Simulation summary

crystal; space group; system; functional; remark; result
B in place of one Al atom in the top plane of the Al/Sc-terminated Al3Sc(111) surface; -; B relaxes off the site; rev-vdW-DF2; -; "height of B relative to the top atomic plane of the clean surface -0.80 Å; off-site displacement of B 0.89 Å; shortest d(B–Al) 2.32 Å; shortest d(B–Sc) 2.55 Å; AIM atomic charge q_B -2.12 e; largest atomic displacement in the host lattice 0.26 Å"
β-Si3N4; P63/m; Hf on Si's site next to Si on N's site, charge +3, Cs symmetry, local vibrational mode: the 3rd highest of 3 found about its light atoms, mostly of atoms other than the defect's Si, in a phonon gap; r2SCAN; "its lab check passed, but had no case like this; further local modes may be missing; may lie within the host's longitudinal optical band"; ²⁸Si→³⁰Si isotope shift of the harmonic frequency for the defect's Si atom -0.5 cm⁻¹